Calculated properties

[r2SCAN] interface between crystalline Mo3Zr and amorphous HfO2, interfacial oxygen 4.5 nm⁻² (remark: a learned potential made the glass; this method failed its lab check): effective work function = 4.021 eV
[r2SCAN+rVV10 with HSE06 band edges] P21/m ZrSe3(001) on F-43m AlSb(110): valence offset (film less substrate) = -0.35 eV, conduction offset (film less substrate) = -0.95 eV
[r2SCAN with HSE06 band edges] VZn3 on Si(110) (remark: this method failed its lab check): electron barrier = 0.40 eV, hole barrier = 0.72 eV
[r2SCAN] crystalline Ti3VC4 on amorphous Al2O3 with 4.5 O/nm² between them (remark: a learned potential made the glass; this method failed its lab check): effective work function = 3.786 eV